Computed values

DFT (PBEsol) run on tetragonal AgAl3Pr [I4mm], biaxially strained by -0.75% in the (100) plane finished: magnetic moment = 0.4 μB per atom
DFT (PBEsol) run on tetragonal Rh2Si2U [I4/mmm], biaxially strained by +2.4% in the (110) plane finished: magnetic moment = 0.0 μB per atom
DFT (r2SCAN) run on cubic Co7Rh [Fm-3m] finished: magnetic moment = 1.7 μB per atom
hybrid DFT (HSE06) run on Fe4CoMn3 [P4/mmm] finished: magnetic moment = 3.3 μB per atom
AM05 run on tetragonal Ga4MnNi5 [P4/mmm], pressurized to 20 GPa finished: magnetic moment = 0.4 μB per atom
DFT (r2SCAN) run on Mn3NbIn8 [P3m1], at 10 GPa finished: magnetic moment = 1.0 μB per atom
DFT (r2SCAN) run on Ruddlesden–Popper Cr3O10Sr4, +1.6% biaxial strain parallel to (001), zero out-of-plane strain (remark: not the ground state) finished: magnetic moment = 0.4 μB per atom
PBE0 run on orthorhombic F2I2Os [Cmmm] finished: magnetic moment = 0.0 μB per atom